Crystal, Space group, Case, Functional, Remark, me* [m0]
NaSrSbCl6, "P312, trigonal", on the lattice of NaCaSbCl6, DFT (r2SCAN), doubtful, 2.06